1. CoNb2 (I4/mcm, no. 140): hybrid DFT (HSE06) (remark: without LO-TO splitting) maximum zone-center phonon frequency (no LO-TO splitting) 318 cm^-1
2. AlHf2 (P6_3/mmc, no. 194): PET-MAD-S 1.6 (machine-learned potential) (remark: without LO-TO splitting) maximum zone-center phonon frequency (no LO-TO splitting) 292 cm^-1